{"compound": "Lu3Y", "space_group": "P63/mmc", "method": "DFT (r2SCAN)", "rigidity modulus [GPa]": 34, "Young's modulus (Y) [GPa]": 81}